The point defect Re_Hf in monoclinic HfO2 (total magnetic moment 2 μB for q = +1 and 3 μB for q = 0) was studied in DFT-r2SCAN (remark: a lower electronic state was found; the host also self-traps holes; such barriers missed their lab check, and real ones can be far lower), where its Marcus barrier height for hole trapping at the defect with charge 0 equals 0.16 eV.